DFT results

LDA predicts that Si-II has a DOS near E_F (about ±0.2 eV) of 0.355 states/eV per atom, a ⟨v_F⟩ of 12.50 10⁵ m/s and a relative energy (diamond lattice taken as zero) of 208.3 meV/atom.